Relaxed structures from a DFT study of antisite disorder in YAl (Cmcm); long-range order parameter 0.75, where 1 is ordered and 0 random

They can include metastable forms, forms that only their symmetry keeps from distorting, and reference structures, such as a clean host or a free molecule. Many lattices were held, and may come from another functional. Learned potentials proposed many of the starting structures, and made any amorphous part.

A periodic cell (96 Al and 96 Y atoms), relaxed in PBEsol with the lattice free:
192
Lattice="-12.8423 5.5367 0.0614 -3.8817 -11.8162 -13.5254 -3.8471 -11.4674 13.2034" pbc="T T T"
Y -13.175 -7.994 -12.63
Al -5.081 -10.765 -12.29
Al -11.417 -6.982 -10.301
Al -14.598 -6.838 -10.271
Y -7.403 -10.04 -10.169
Al -5.624 -12.454 -9.988
Y -11.31 -10.238 -10.043
Y -3.61 -9.89 -9.931
Y -11.324 -13.504 -8.258
Al -13.791 -10.886 -8.15
Y -16.407 -8.031 -8.057
Al -14.185 -2.94 -8.096
Y -13.025 -7.984 -7.998
Y -5.485 -7.71 -8.016
Al -7.618 -5.31 -8.04
Y -11.436 -4.873 -8.027
Al -9.196 -11.022 -7.871
Y -9.41 -7.811 -7.943
Al -14.567 -5.469 -7.913
Al -16.568 -11.184 -7.815
Al -5.517 -10.892 -7.803
Y -7.292 -13.38 -7.387
Al -14.67 -1.24 -6.189
Y -3.599 -9.57 -5.907
Y -5.95 -3.831 -5.914
Y -9.467 -15.62 -5.773
Y -13.193 -12.578 -5.779
Y -11.399 -9.95 -5.8
Y -9.338 -4.371 -5.81
Al -16.655 -12.804 -5.69
Al -9.777 -12.546 -5.715
Al -7.289 -6.877 -5.725
Al -11.398 -6.796 -5.656
Al -5.052 -12.523 -5.616
Al -14.69 -6.758 -5.641
Y -15.089 -9.814 -5.474
Y -13.016 -15.809 -5.448
Y -5.803 -15.703 -5.395
Y -7.351 -10.244 -5.382
Al -4.429 -6.491 -5.41
Y -13.066 -4.105 -5.255
Al -12.798 -0.03 -4.394
Al -7.787 -13.185 -3.736
Y -9.345 -8.003 -3.676
Al -8.106 -17.286 -3.621
Al -10.922 -17.027 -3.588
Y -18.605 -13.687 -3.487
Al -16.57 -11.428 -3.502
Al -9.716 -10.992 -3.487
Al -16.282 -7.764 -3.543
Y -10.588 -2.406 -3.535
Al -13.203 -10.967 -3.356
Al -4.969 -10.934 -3.405
Al -10.916 -5.408 -3.378
Y -14.863 -13.958 -3.261
Al -15.046 -5.093 -3.338
Y -15.081 -1.982 -3.329
Y -11.43 -13.584 -3.228
Y -13.093 -7.704 -3.208
Y -7.586 -5.186 -3.242
Al -4.434 -5.201 -3.096
Y -5.702 -7.919 -2.978
Y -7.092 -1.762 -2.849
Al -4.147 -2.673 -2.667
Y -1.659 -4.345 -1.989
Y -7.883 -21.143 -1.644
Al -5.205 -12.908 -1.612
Al -14.883 -18.831 -1.469
Y -16.94 -16.168 -1.546
Y -5.746 -15.951 -1.479
Y -9.209 -15.465 -1.545
Y -7.343 -10.43 -1.536
Y -15.226 -9.755 -1.457
Y -12.532 -1.096 -1.52
Al -10.484 -18.49 -1.421
Y -12.837 -16.299 -1.331
Al -9.556 -12.452 -1.266
Al -7.749 -18.223 -1.227
Al -15.27 -6.646 -1.164
Y -12.938 -4.512 -1.197
Al -16.493 -12.712 -1.144
Al -3.338 -9.24 -1.142
Al -10.869 -6.974 -1.146
Al -9.431 -0.828 -1.121
Y -7.195 1.359 -1.114
Al -13.584 -12.479 -0.987
Y -11.452 -10.095 -1.045
Al -8.046 -7.25 -1.006
Y -11.121 1.819 -0.968
Al -3.656 -6.466 -0.842
Y -9.398 -4.1 -0.818
Al -5.044 -1.094 -0.609
Y -6.121 -4.641 -0.443
Al -14.953 -14.57 0.17
Al -4.835 -10.92 0.248
Al -15.052 -17.207 0.54
Y -7.372 -13.502 0.511
Y -3.324 -3.601 0.532
Al -18.958 -16.794 0.726
Y -12.993 -19.329 0.829
Al -10.753 -16.721 0.817
Y -18.539 -13.615 0.85
Al -7.67 -16.591 0.865
Y -11.394 -13.542 0.9
Y -5.774 -8.016 0.91
Y -13.105 -7.7 0.901
Al -9.243 -11.022 0.951
Al -13.704 -10.664 1.008
Al -9.883 -8.381 1.037
Y -14.407 -2.172 0.977
Al -16.591 -11.123 1.075
Al -11.06 -5.457 1.127
Al -14.95 -5.247 1.074
Y -11.132 -2.013 1.08
Al -3.068 -0.687 1.137
Al -13.249 0.645 1.055
Al -9.226 0.742 1.095
Y -9.18 -19.254 1.209
Y -16.55 -8.052 1.161
Y -7.484 -1.71 1.217
Y -12.911 3.805 1.277
Al -8.313 -6.154 1.394
Al -5.532 0.697 1.375
Y -16.766 -15.712 2.536
Y -13.149 -16.08 2.584
Y -14.412 -13.016 2.685
Y -3.436 -6.193 2.738
Y -5.972 -11.92 2.83
Al -11.115 1.877 2.924
Y -5.87 -15.333 2.953
Y -11.506 -10.25 3.027
Al -11.224 -18.338 3.07
Al -9.208 -12.553 3.071
Y -6.142 -4.763 3.08
Y -9.336 -3.903 3.102
Y -9.313 -15.671 3.24
Y -12.93 -4.315 3.192
Y -4.747 -1.761 3.217
Al -7.148 -18.114 3.305
Y -3.693 -9.582 3.274
Al -11.11 -7.095 3.262
Al -12.794 -0.81 3.303
Al -9.646 -0.688 3.276
Y -7.992 -9.542 3.371
Al -14.893 -6.79 3.392
Al -17.215 -12.4 3.492
Y -1.691 -3.688 3.537
Y -15.106 -9.973 3.756
Al -8.387 -6.67 4.106
Y -11.695 -13.654 4.7
Al -9.786 -11.24 5.394
Al -5.71 -10.598 5.394
Y -5.642 -7.399 5.371
Al -3.826 -4.707 5.439
Al -7.508 -16.52 5.543
Y -7.456 -13.293 5.476
Al -10.046 -8.464 5.453
Al -14.604 -5.043 5.521
Y -11.164 -2.099 5.512
Y -14.602 -1.889 5.521
Al -17.51 -10.635 5.648
Y -16.852 -7.534 5.582
Al -7.584 -4.692 5.634
Y -10.806 -5.39 5.652
Al -12.845 -10.967 5.791
Y -13.085 -7.866 5.773
Y -15.297 -12.928 6.16
Al -15.254 -9.814 6.897
Al -8.179 -6.699 7.187
Y -7.707 -9.694 7.264
Al -3.678 -6.439 7.54
Al -12.213 -12.976 7.611
Y -3.966 -9.551 7.623
Al -14.921 -6.423 7.637
Al -10.734 -7.225 7.923
Y -6.351 -15.204 8.04
Al -5.79 -12.074 7.96
Y -12.858 -4.154 8.002
Y -10.765 -10.328 8.066
Al -8.57 -12.629 8.164
Al -5.97 -7.386 8.614
Y -13.705 -10.869 9.28
Y -16.3 -8.239 9.382
Al -6.17 -9.859 9.804
Y -13.008 -7.567 9.882
Al -15.077 -5.128 9.897
Al -10.885 -5.378 10.023
Y -8.763 -7.767 10.148
Al -8.63 -11.007 10.239
Y -5.735 -12.351 11.422
Al -15.284 -6.634 12.024
Y -7.358 -9.647 12.629

A periodic cell (96 Al and 96 Y atoms), relaxed in PBEsol with the lattice free:
192
Lattice="12.6948 -5.9764 0.034 0.039 0.2104 -18.3766 5.1403 17.1206 -0.2265" pbc="T T T"
Al 9.619 0.782 -17.831
Y 9.184 3.807 -17.799
Y 5.154 4.469 -17.811
Al 2.918 6.946 -17.71
Y 12.569 0.319 -17.65
Y 14.32 9.569 -17.639
Y 3.325 9.976 -17.555
Y 12.46 3.717 -17.51
Al 7.416 6.448 -17.481
Al 14.074 6.457 -17.479
Al 5.449 12.414 -17.464
Y 10.665 6.622 -17.413
Y 7.139 9.598 -17.437
Y 3.74 -1.397 -17.319
Al 15.915 12.222 -17.297
Al 8.716 12.413 -17.275
Y 5.232 15.683 -17.291
Al 1.963 1.169 -17.121
Y 10.82 10.07 -17.078
Al 13.069 12.434 -17.1
Y 6.812 0.736 -16.683
Al 6.826 -2.213 -16.386
Y 2.17 4.245 -16.395
Y 9.918 -1.973 -16.31
Y 5.184 7.564 -15.719
Y 7.15 4.12 -15.318
Al 5.387 10.833 -15.327
Al 13.971 4.926 -15.235
Y 16.075 7.355 -15.206
Y 4.201 1.921 -15.093
Al 10.648 4.82 -15.089
Y 12.508 7.654 -15.095
Al 15.91 10.552 -15.117
Al 8.54 10.738 -15.073
Y 7.089 13.531 -15.134
Y 10.34 1.648 -15.022
Al 12.956 10.742 -15.005
Y 12.659 -3.977 -14.927
Al 12.453 -0.746 -14.886
Al 2.112 -0.465 -14.864
Y 8.816 7.428 -14.88
Y 14.441 1.552 -14.824
Y 10.654 12.973 -14.822
Al 5.065 -1.016 -14.714
Al 4.323 5.008 -14.444
Al 9.477 -4.202 -14.125
Al 7.321 1.534 -13.686
Y 3.296 10.011 -13.271
Al 6.644 6.147 -13.136
Y 6.76 9.308 -13.118
Y 5.214 15.438 -13.05
Y 7.528 -1.716 -12.884
Al 14.03 6.504 -12.872
Y 10.611 9.749 -12.85
Al 5.464 12.19 -12.91
Y 12.331 3.845 -12.833
Al 10.897 6.576 -12.755
Al 8.408 12.065 -12.762
Al 12.226 0.848 -12.722
Y 14.451 9.597 -12.659
Al 12.668 12.169 -12.684
Y 11.031 -2.03 -12.635
Y 8.956 3.941 -12.637
Al 4.202 7.109 -12.641
Y 8.699 15.243 -12.552
Al 5.247 0.543 -12.514
Y 1.871 4.792 -12.523
Y 2.168 1.367 -12.427
Al 11.455 -5.012 -12.298
Al 9.538 0.661 -12.345
Y 5.461 3.593 -11.929
Y 14.464 1.758 -10.795
Y 8.437 7.246 -10.781
Y 10.607 12.922 -10.776
Y 16.197 7.297 -10.691
Al 8.39 10.389 -10.636
Al 10.694 5.07 -10.491
Y 5.106 10.069 -10.542
Al 12.643 10.551 -10.496
Y 6.864 13.253 -10.455
Al 6.518 16.462 -10.501
Al 12.186 -0.394 -10.386
Y 7.36 1.23 -10.402
Y 14.16 4.793 -10.449
Al 16.335 10.477 -10.438
Y 9.325 -4.032 -10.165
Al 3.1 3.22 -10.178
Y 12.502 7.479 -10.245
Al 9.569 -0.971 -10.138
Y 10.635 2.142 -9.888
Al 7.783 4.33 -9.886
Y 12.775 -3.496 -9.823
Y 4.128 0.482 -9.786
Y 4.807 6.182 -9.612
Al 1.752 5.197 -9.347
Al 5.395 3.153 -8.745
Y 10.543 9.538 -8.451
Y 7.081 -1.967 -8.444
Al 10.254 6.428 -8.275
Al 12.433 12.073 -8.312
Y 8.815 12.187 -8.281
Al 16.219 11.901 -8.187
Al 12.998 1.262 -8.145
Al 14.803 6.407 -8.07
Y 14.373 9.549 -8.136
Al 5.075 12.004 -8.148
Y 5.171 15.112 -8.111
Al 1.672 0.666 -7.961
Al 7.45 6.267 -8.047
Y 3.266 9.287 -7.959
Al 8.87 0.405 -7.925
Y 12.493 4.139 -7.866
Y 6.945 9.406 -7.927
Y 8.79 15.449 -7.816
Al 6.178 0.795 -7.66
Al 10.464 -2.282 -7.614
Al 8.601 3.172 -7.608
Al 2.227 3.33 -7.543
Al 2.719 6.227 -7.156
Al 12.753 -0.994 -6.695
Al 4.564 4.353 -6.445
Y 12.435 7.265 -6.172
Y 10.764 1.635 -6.007
Al 10.337 4.805 -6.019
Al 12.309 10.451 -6.01
Y 10.937 13.255 -6.018
Y 12.707 -3.988 -5.879
Al 8.56 -1.213 -5.876
Al 9.066 10.585 -5.93
Y 14.315 12.833 -5.862
Y 6.956 13.193 -5.894
Y 3.817 1.461 -5.783
Al 7.173 4.936 -5.791
Al 14.612 4.952 -5.789
Y 8.937 7.512 -5.76
Al 16.335 10.482 -5.813
Al 4.964 10.624 -5.801
Al 6.673 16.434 -5.841
Al 14.361 2.244 -5.722
Al 5.836 -0.832 -5.568
Y 5.048 7.28 -5.639
Y 16.218 7.427 -5.59
Al 6.889 2.257 -5.527
Y 2.059 4.116 -4.47
Al 12.935 0.655 -4.262
Y 10.99 -1.705 -4.119
Al 8.608 0.728 -3.952
Y 12.501 3.79 -3.962
Y 6.999 9.547 -3.766
Y 8.915 3.764 -3.665
Al 10.836 6.331 -3.72
Y 10.781 9.447 -3.7
Y 9.067 12.462 -3.653
Al 7.17 6.418 -3.603
Al 14.08 6.441 -3.618
Y 14.342 9.656 -3.552
Al 12.322 12.111 -3.551
Al 5.76 0.812 -3.48
Al 5.445 12.174 -3.515
Y 5.315 15.287 -3.519
Al 11.305 -4.911 -3.362
Y 3.645 -1.365 -3.428
Al 1.589 1.078 -3.425
Y 5.213 4.067 -3.433
Al 2.852 6.756 -3.447
Y 3.333 9.794 -3.386
Y 7.489 -1.946 -3.194
Al 13.052 -0.702 -2.09
Y 10.914 1.539 -2.012
Al 10.949 4.764 -1.545
Y 8.958 7.348 -1.511
Al 14.144 1.986 -1.399
Al 13.918 4.824 -1.388
Al 7.271 4.886 -1.415
Y 5.119 7.357 -1.406
Y 12.408 7.554 -1.399
Y 7.361 1.765 -1.284
Y 16.119 7.16 -1.287
Y 8.97 10.542 -1.281
Al 5.442 10.618 -1.31
Al 12.347 10.648 -1.286
Al 16.397 10.615 -1.285
Y 9.283 -4.157 -1.205
Y 3.75 1.679 -1.172
Al 2.72 4.684 -1.217
Y 7.085 13.392 -1.241
Al 10.499 -1.395 -1.09
Al 5.6 -0.716 -1.127
Al 1.576 -0.443 -1.059
Y 12.791 -3.604 -0.81
Y 10.929 13.284 -0.827
Al 7.939 -1.482 -0.234

A periodic cell (96 Al and 96 Y atoms), relaxed in PBEsol with the lattice free:
192
Lattice="-0.0367 11.7692 -13.6694 0.1641 -11.4943 -13.4245 -14.4743 0.1684 0.0853" pbc="T T T"
Al -12.22 1.355 -25.896
Al -1.785 1.025 -25.803
Al -9.503 1.208 -25.631
Y -4.666 0.902 -24.759
Y -13.976 0.316 -23.684
Al -12.388 -2.033 -23.487
Y -7.441 2.245 -23.496
Al -2.326 -0.388 -23.394
Al -1.962 2.31 -23.411
Y -11.108 2.726 -23.418
Al -4.661 3.352 -23.026
Y -9.981 -0.146 -22.881
Y -6.725 -0.929 -21.787
Al -4.062 1.12 -21.741
Y -13.672 3.591 -21.615
Al 0.113 -1.749 -21.251
Al -1.131 0.92 -21.282
Y -9.114 4.549 -21.203
Al -6.963 -4.089 -21.115
Al -12.715 0.774 -21.127
Y -3.285 -1.713 -21.028
Y -2.404 4.065 -21.014
Al -11.61 -1.73 -20.829
Al -8.444 1.514 -20.784
Y -9.801 -3.997 -20.16
Al -9.311 -0.851 -19.868
Y -5.788 2.845 -19.918
Y -4.66 -4.277 -19.299
Al -5.288 -0.123 -19.253
Al -11.61 4.916 -19.292
Y -1.401 -3.589 -19.188
Al -2.989 1.496 -19.212
Al -4.228 5.495 -19.205
Y -10.927 1.895 -19.091
Al -14.384 5.325 -19.139
Al -1.245 -0.629 -19.012
Al -6.978 5.503 -19.032
Al 0.029 -6.41 -18.889
Y -12.77 -3.803 -18.86
Al -10.991 -6.497 -18.847
Al -13.003 -0.614 -18.838
Y -14.367 2.225 -18.699
Y -7.396 -5.585 -18.339
Y -7.13 -2.352 -18.276
Y -7.849 0.796 -17.593
Y -3.461 -1.657 -17.306
Y -2.214 4.113 -17.303
Y -8.967 4.219 -17.258
Y -4.794 -7.456 -17.108
Al -10.388 -4.659 -17.084
Y -10.618 -1.531 -17.063
Al -4.786 1.329 -17.069
Y -10.806 6.929 -17.081
Al -2.878 -5.142 -16.992
Al -4.031 6.893 -16.952
Al -1.563 -7.622 -16.857
Al 0.023 6.596 -16.943
Al -7.246 6.905 -16.868
Y -8.984 -7.558 -16.777
Al -1.882 0.985 -16.779
Al -0.161 -4.827 -16.687
Al -12.59 1.039 -16.696
Y -5.55 4.262 -16.566
Y -12.769 -7.271 -16.519
Y 0.011 -1.639 -16.473
Y -12.707 4.223 -16.522
Al -5.39 -4.202 -16.3
Al -6.839 -9.152 -15.28
Y -5.692 -1.082 -15.111
Y -8.38 -3.719 -15.001
Y -1.935 7.911 -14.984
Al -6.708 -6.317 -14.888
Y -10.457 2.009 -14.88
Al -10.521 -6.093 -14.788
Al -8.715 -0.575 -14.762
Y -10.725 -9.638 -14.727
Al -0.566 4.892 -14.74
Al -10.476 5.21 -14.662
Al -0.378 -6.468 -14.604
Y -12.508 -3.801 -14.61
Y -2.152 -3.613 -14.59
Al -2.144 -0.586 -14.643
Al -12.322 -0.477 -14.613
Al -3.347 5.194 -14.635
Al -7.618 5.31 -14.598
Y -8.907 8.152 -14.601
Al -3.61 -6.308 -14.543
Y 0.007 1.789 -14.515
Y -3.52 2.183 -14.497
Y -12.741 7.441 -14.473
Y -3.615 -9.44 -14.366
Y -7.132 2.114 -14.412
Y -5.439 7.636 -14.375
Y 0.145 -9.678 -14.249
Al -5.42 -3.849 -13.604
Y -14.335 10.087 -12.964
Al -6.96 -10.121 -12.809
Y -8.829 -7.568 -12.788
Y -12.479 -6.945 -12.661
Y -11.066 10.052 -12.724
Al -10.208 -4.646 -12.586
Al -0.561 6.51 -12.63
Al -0.213 -4.785 -12.535
Y -10.629 -1.597 -12.54
Y -14.375 -1.336 -12.481
Y -12.722 4.34 -12.474
Al -10.47 6.689 -12.465
Al -5.256 0.917 -12.375
Al -12.196 1.17 -12.415
Al -3.264 6.655 -12.368
Al -7.476 -4.881 -12.295
Y -3.65 -1.672 -12.277
Al -1.966 0.86 -12.347
Al -9.144 0.979 -12.332
Al -1.8 3.726 -12.327
Y -5.345 4.337 -12.338
Al -7.505 6.875 -12.282
Y -3.286 9.633 -12.287
Y -5.455 -7.32 -12.169
Al -3.393 -4.891 -12.231
Y -7.28 -1.622 -12.165
Y -9.095 4.026 -12.239
Y -1.908 -7.502 -12.133
Y -7.526 10.146 -11.972
Al -12.758 7.261 -11.35
Al -14.038 -8.78 -11.003
Y -12.463 -3.576 -10.724
Al -10.465 -6.241 -10.448
Y -14.355 2.033 -10.297
Al -0.239 4.951 -10.261
Al -7.704 -6.498 -10.243
Y -5.423 -3.72 -10.249
Y -1.656 -3.725 -10.168
Al -1.781 -0.652 -10.159
Al -12.336 -0.483 -10.162
Y -7.213 1.973 -10.155
Al -3.163 5.068 -10.198
Al -14.261 -6.11 -10.139
Al -5.307 -0.526 -10.091
Y -5.131 7.595 -10.136
Y -1.096 8.049 -10.086
Al -9.27 -0.522 -10.047
Y -3.53 2.016 -10.031
Al -10.851 5.341 -9.983
Y -9.501 8.121 -10.017
Al -3.507 -6.148 -9.924
Y -10.788 2.195 -9.891
Y -7.515 5.382 -9.795
Y -9.004 -3.762 -9.731
Al -12.454 7.23 -8.605
Y -11.906 -5.188 -8.086
Al -1.681 3.572 -8.07
Al -2.986 6.66 -8.101
Y -5.915 -5.974 -8.036
Y -14.285 -1.743 -8.012
Y -7.231 -1.537 -8.02
Al -1.431 0.751 -7.976
Al -5.529 1.033 -7.894
Al -3.28 -4.631 -7.767
Y -3.561 -1.54 -7.769
Al -12.788 1.003 -7.842
Al -8.946 1.011 -7.775
Y -12.783 4.216 -7.841
Y -5.098 4.3 -7.787
Al -0.367 6.199 -7.819
Al -0.448 -5.173 -7.747
Y -10.873 -1.531 -7.613
Y -9.228 4.153 -7.534
Y -8.93 -3.938 -5.921
Y -3.489 1.832 -5.901
Al -2.817 4.894 -5.872
Y -5.5 -3.557 -5.698
Al -1.379 -0.833 -5.656
Y -0.044 2.094 -5.708
Al -8.766 -0.621 -5.591
Al -5.678 -0.519 -5.648
Y -7.137 2.196 -5.588
Al -12.954 -0.498 -5.506
Y -10.878 1.845 -5.47
Y -12.908 -3.644 -5.439
Y -1.844 -3.994 -5.304
Y -3.693 -1.72 -3.526
Al -5.259 0.924 -3.451
Y -7.24 -1.795 -3.343
Al -8.784 0.893 -3.328
Y -1.879 0.906 -3.302
Al -12.976 1.074 -3.312
Y -10.831 -1.351 -3.217
Y -14.269 -1.698 -2.926
Al -2.135 -0.746 -0.982
Al -8.711 -0.415 -0.886
Y -5.463 -0.657 -0.847
